Computed values

DFT (r2SCAN) predicts that the neutral Sn_Ge defect in ordered Si0.5Ge0.125Sn0.375 (Cm) (32-site supercell, all Δμ = 0 relative to the elemental phases) (remark: doubtful: it includes the strain energy of another functional's geometry) has a defect formation enthalpy ΔHf of -0.04 eV.